DFT results

Within PET-OMAD-S (machine-learned potential), a neutral carbon interstitial in AgMg in No. 166 (32-atom supercell, Mg-rich conditions) is found to have an E_form of 2.64 eV. Within MACE-MPA-0 (machine-learned potential), a neutral O vacancy in MgZnO2 in P-4m2 (32-atom cell, from the pure elements) is found to have an E_form of 5.32 eV. Within DFT (LDA), a neutral missing sulfur atom in Sb2SSeI2 in No. 31 (24-atom supercell, referenced to the pure elements) is found to have an E_form of 1.88 eV. A neutral Sb vacancy (next to 4 Ga) in InGa2AsSb2 in P3m1 (24-atom cell, from the pure elements) was studied in DFT-PBEsol (remark: doubtful), where its E_form equals 2.59 eV. A neutral copper interstitial in ZnGeCSe in No. 24 (32-atom supercell, referenced to the pure elements) was studied in DFT-PBEsol, where its E_form equals 1.78 eV. A neutral O vacancy in spinel CdIn2O4 in Fd-3m (28-atom cell, from the pure elements) was studied in SevenNet-0 (machine-learned potential), where its E_form equals 3.73 eV. Neutral nitrogen on the carbon site (next to 3 Hf and 3 Zr) in Zr2Hf2C3N in No. 166 (32-atom supercell, referenced to the pure elements) was studied in DFT-PBEsol, where its E_form equals -2.08 eV. A neutral Ge vacancy (next to 2 Ge and 6 Pt) in Pt8Ge3Si5 in Pm (32-atom cell, from the pure elements) was studied in DFT-PBE (remark: doubtful), where its E_form equals 0.48 eV. A neutral S-on-Se antisite in Zn4S3Se in P3m1 (32-atom cell, from the pure elements) was studied in DFT-PBEsol (remark: doubtful: it includes the strain energy of another functional's geometry), where its E_form equals -0.24 eV. A neutral Sn vacancy (next to 3 S and 3 Te) in Sn3STe2 in P-3m1 (24-atom cell, from the pure elements) was studied in DFT-r2SCAN (remark: doubtful), where its E_form equals 0.05 eV. Neutral magnesium on the gold site in AgAuMg6 in No. 123 (32-atom supercell, referenced to the pure elements) was studied in PET-OMat-S (machine-learned potential), where its E_form equals 1.67 eV. Within PBE+D3(BJ), a neutral missing sulfur atom (site 2 of 6) in NbTaPdS6 in No. 8 (27-atom supercell, referenced to the pure elements) is found to have an E_form of 2.75 eV.